First-principles data

FeCo3Pt2 (Cmmm, #65), pH: 0 by r2SCAN => OH adsorption potential (r2SCAN) -0.55 V, electrosorption valency γ(OH) computed with the r2SCAN functional -1.3